{"compound": "bare NiO(100)", "system": "top Ni atom (originally bonded to 5 O) carrying 2 Cl and 1 NH3 (the surface has 2 H on its O atoms), 1.38 nm² cell", "method": "r²SCAN+rVV10", "Bader charge q of the nickel atom [e]": 1.16, "total Bader charge of the ligands [e]": -1.21, "outward shift of the Ni atom [Å]": 1.26, "d_min(Ni–surface) [Å]": 2.03, "number of bonds still linking the Ni atom to the surface": 2}
{"compound": "1T-hafnium disulfide", "space_group": "P-3m1, No. 164", "system": "point defect Ni_{Hf}", "method": "r²SCAN+rVV10", "Bader charge of the Ni atom in charge state 0 [e]": 0.82, "Bader charge of the Ni atom in charge state -1 [e]": 0.85, "Bader charge of the Ni atom in charge state -2 [e]": 0.89}